First-principles data

Crystal; Symmetry; Case; Method; Remark; Result
ordered Hf0.5Zr0.5O2; Pc; C-W pair (C_O–W_Hf), polar orthorhombic phase, Hf and Zr in alternate (001) planes, charge +1, spin 1/2, on the O site with 2 Hf and 1 Zr at a mean 2.11 Å, about C1 symmetry, nucleus: O with 1 Hf at 2.14 Å, 2 Zr at 2.17 to 2.30 Å, 1 W at 2.18 Å and 1 O at 2.44 Å, 2.59 Å from the atom with the most spin; r²SCAN on HSE06 geometries; this charge is never the stable one; "quadrupole coupling eQVzz/h of ¹⁷O -3.43 MHz; net spin on the atom (in its Voronoi cell) 0.072 electrons"
monoclinic HfO2; P21/c; Zr on Hf's site next to interstitial O, charge +1, spin 1/2, about C1 symmetry, nucleus: O with 1 O at 1.37 Å, 1 Zr at 2.18 Å and 2 Hf at 2.58 to 2.78 Å, part of the defect and with the most spin; hybrid DFT (HSE06); "this charge is never the stable one; the sign means little, as η is near 1"; "quadrupole coupling eQVzz/h of ¹⁷O 14.6 MHz; field-gradient asymmetry η 0.96"
bixbyite yttria; -; Ge-N pair (Ge_Y–N_O), charge +1, spin 1/2, on the Y site with 6 O at a mean 2.28 Å, about C1 symmetry, nucleus: O with 4 Y at 2.19 to 2.31 Å, 4.69 Å from the atom with the most spin; r²SCAN on HSE06 geometries; -; "quadrupole coupling eQVzz/h of ¹⁷O -0.89 MHz; net spin on the atom (in its Voronoi cell) 0.008 electrons"
α-aluminum oxide; R-3c; C-Mg pair (C_O–Mg_Al), charge 0, spin 1/2, about C1 symmetry, nucleus: O with 4 Al at 1.83 to 1.98 Å, 2.5 Å from the atom with the most spin; r²SCAN on HSE06 geometries; -; "quadrupole coupling eQVzz/h of ¹⁷O 2.51 MHz; net spin on the atom (in its Voronoi cell) 0.059 electrons"
rutile germania; P42/mnm; Co on the Ge site, charge 0, spin 1/2, about D2h symmetry, nucleus: O with 3 Ge at 1.88 to 1.91 Å, 3.92 Å from the atom with the most spin, mean of 8 alike; r²SCAN on HSE06 geometries; -; "quadrupole coupling eQVzz/h of ¹⁷O 7.83 MHz; net spin on the atom (in its Voronoi cell) 0.003 electrons"
hafnium silicate; I41/amd; La-H pair (La_Hf–H_i), charge +2, spin 1, about C1 symmetry, nucleus: O with 1 Si at 1.66 Å and 2 Hf at 2.20 to 2.31 Å, 7.76 Å from the atom with the most spin; DD-PBE0 on HSE06 geometries; "the defect's images may have set the spin's place; the sign means little, as η is near 1"; quadrupole coupling eQVzz/h of ¹⁷O -4.76 MHz
hexagonal lanthana; P-3m1; Y on the La site, charge +1, spin 1/2, about C1 symmetry, nucleus: O with 1 Y at 2.26 Å and 3 La at 2.38 to 2.49 Å, 3.01 Å from the atom with the most spin; r²SCAN on HSE06 geometries; -; "quadrupole coupling eQVzz/h of ¹⁷O -1.29 MHz; net spin on the atom (in its Voronoi cell) 0.051 electrons"
beta-gallium(III) oxide; -; Fe-Mg pair (Fe_Ga–Mg_Ga), charge -1, spin 5/2, on the Ga site with 6 O at a mean 2.00 Å and the Ga site with 6 O at a mean 2.00 Å, about C1 symmetry, nucleus: O with 2 Ga at 1.84 to 1.97 Å, 1 Fe at 2.07 Å and 1 Mg at 2.14 Å, 2.07 Å from the atom with the most spin; hybrid DFT (HSE06); the sign means little, as η is near 1; "quadrupole coupling eQVzz/h of ¹⁷O -3.41 MHz; field-gradient asymmetry η 0.93"